Simulation summary

When CrSn<sub>2</sub>TaO<sub>6</sub> [R3, No. 146] is calculated with r2SCAN, the net moment is 0.00 μB/atom.